Calculated properties

Hg2Mg3S4Te (Imm2, No. 44) by HSE -> density 4.715 g/cm³, mean distance to the nearest neighbour 2.517 Å, lattice constant a 4.214 Å, lattice constant b 4.218 Å, lattice constant c 28.93 Å, mean distance from the Mg site to its 4 nearest neighbours 2.516 Å